Calculated properties

1. orthorhombic Co2Ni2AsP (space group Imma, #74): r2SCAN+rVV10 (remark: doubtful: the cell and its end members may not have kept one structure) mixing energy relative to CoNiP and CoNiAs in the P4/nmm structure 12.77 meV per atom